First-principles data

According to DFT (r2SCAN), a neutral C vacancy (site 1 of 2) in Zr5C4N in C2/m (30-atom cell) has a mean outward shift of the defect site's first shell of neighbours of 0.111 Å and a largest shift of a host atom of 0.133 Å.

At the vdW-DF-cx level, monoclinic ScBi₂S₄Cl in C2/m, monoclinic shows a calculated smallest direct gap of 1.996 eV.

According to BEEF-vdW, monoclinic InAlSe₂(010) surface in Cc, monoclinic (13.0 Å thick) has an electron affinity of 3.85 eV.

According to WC, tetragonal NaBeP(100) surface in P4/nmm, tetragonal (11.2 Å thick) has an ionization potential of 3.65 eV.

According to DFT (r2SCAN), hexagonal Mn₄NiAuN₂ in P6̄m2, hexagonal (remark: doubtful) has a shear modulus (Hill average) of 97.18 GPa, a Young's modulus (Hill average) of 233.1 GPa, an elastic constant C11 of 251.1 GPa, an elastic constant C12 of 50.95 GPa, an elastic constant C13 of 69.54 GPa and an elastic constant C33 of 285.2 GPa.

According to PET-MAD-S 1.6 (machine-learned potential), trigonal Ag₄Zn₄InGa₃ in P3m1, trigonal has a volume of 16.9 Å³ per atom.

At the DFT (r2SCAN) level, tetragonal SrTaIr₂Al(100) surface in I4̄m2, tetragonal (8.4 Å thick) shows a mean distance to the nearest neighbour of 2.628 Å, a distance between the film's outermost nuclei of 6.589 Å and a shortest distance between two atoms of 2.456 Å.

According to hybrid DFT (HSE06), orthorhombic Ga₂AlP₂Sb(010) surface in Imm2, orthorhombic (12.0 Å thick) has an ionization potential of 5.04 eV.

At the rVV10 level, a P atom occupying an O lattice site in tetragonal MoOCl₄ in I4, tetragonal (substitution level 1/4) shows a substitution energy of 4.79 eV.

At the DFT (PBEsol) level, orthorhombic Cs₂KLi₃Se₃O₁₂ in Imm2, orthorhombic shows an energy of formation of -1.47 eV per atom.

At the DFT (r2SCAN) level, a neutral Zn vacancy defect in orthorhombic RbKZnGe in Amm2, orthorhombic (32 atoms per supercell) (remark: doubtful) shows a net spin moment of the cell of 0.250 μB and a largest spin moment on one atom of 0.029 μB.

According to HISS, orthorhombic Cs₂ZrO₃ in Cmcm, orthorhombic has a calculated widest gap near the Fermi level of 6.181 eV and a calculated gap between filled and empty levels of 6.181 eV.

According to DFT (PBEsol), tetragonal InGaTe₂(101) surface in I4/mcm, tetragonal (5.2 Å thick) has an electron affinity of 4.24 eV.

According to DFT (PBEsol), monoclinic Na₅AgAs₂S₈ in Pm, monoclinic has an energy of formation of -0.60 eV per atom.

According to r2SCAN+rVV10, a two-dimensional structure of trigonal CoSeS in P3m1, trigonal (1 ML) has a mean distance to the nearest neighbour of 2.263 Å, a height between the outermost atoms of 2.688 Å and a lattice constant a of 3.221 Å.

According to r2SCAN+D3(BJ), a neutral Pd vacancy (next to 6 Ag, 4 Pd and 2 Sn) in Pd6Ag5Sn in P2/m (24-atom cell, from the pure elements) has a defect formation energy of 1.24 eV.

According to rev-vdW-DF2, a La atom occupying a Zr lattice site (site 1 of 3) in trigonal HfZr₃S₇Se in P3m1, trigonal (substitution level 1/9) has a substitution energy of 0.74 eV.

According to DD-RSH-CAM, a S atom occupying an O lattice site in hexagonal Ca₄OCl₆ in P6₃mc, hexagonal (substitution level 1/4) has a calculated widest gap near the Fermi level of 7.010 eV and a calculated gap between filled and empty levels of 7.010 eV.

At the DFT (r2SCAN) level, a neutral Sn vacancy defect in a sheet of SnTeS₄ (36 atoms per supercell) shows an electron affinity of 6.10 eV.

At the HISS level, CrHfCN in Cm shows a calculated widest gap near the Fermi level of 0.721 eV, a calculated gap between filled and empty levels of 0.721 eV and a largest spin moment on one atom of 2.622 μB.

According to SevenNet-l3i5 (machine-learned potential), a Cu atom occupying a Mg lattice site in trigonal Mg₂ScPd₂ in P3̄m1, trigonal (substitution level 1/12) has a substitution energy of 0.63 eV.

At the v2-sregTM level, cubic MnPdCu₄ in F4̄3m, cubic shows a density of states within about 0.4 eV of the Fermi level of 0.469 states/eV per atom, a spin polarisation near the Fermi level of -18.88 % and a largest spin moment on one atom of 3.974 μB.

At the DFT (PBEsol) level, orthorhombic Co₃Al₂B₂ in Cmmm, orthorhombic shows a volume of 9.6 Å³ per atom.

At the DFT (PBEsol) level, tetragonal ThAsS(100) surface in P4/nmm, tetragonal (6.0 Å thick) shows a surface energy of 1.19 J/m².

At the HSE03 level, monoclinic Ta₁₀W in C2/m, monoclinic shows a calculated band gap of 0.00 eV.

At the r2SCAN+D3(BJ)+SOC level, Si substituting for Ga (site 1 of 3) in In4Ga3AlSb8 in Pm (1 in 6) (remark: doubtful: it includes the strain energy of another functional's geometry) shows a substitution energy of 1.42 eV.

At the r2SCAN+rVV10 level, tetragonal Mn₄Co₃Ni(100) surface in I4/mmm, tetragonal (8.0 Å thick) shows a net moment of 2.53 μB per atom.

According to DFT (r2SCAN), a H atom occupying a N lattice site in monoclinic Hf₂ZrCN₂ in C2/m, monoclinic (substitution level 1/10) has a substitution energy of 3.40 eV.

At the r2SCAN+SOC level, tetragonal LaRhAsF in P4/nmm, tetragonal shows an energy of formation of -2.24 eV per atom.

According to r2SCAN+D3(BJ), a two-dimensional structure of trigonal IrSF in P3m1, trigonal (2L) has a mean distance to the nearest neighbour of 2.247 Å, a height between the outermost atoms of 7.069 Å and a mean spacing of the layers of 4.765 Å.

According to TASK, orthorhombic CV₂ in Pbcn, orthorhombic has a density of states within about 0.4 eV of the Fermi level of 0.538 states/eV per atom.

At the DFT (PBEsol) level, the (110) surface of Co3Zn in P4/mmm (5.3 Å film) shows a surface energy of 2.44 J/m².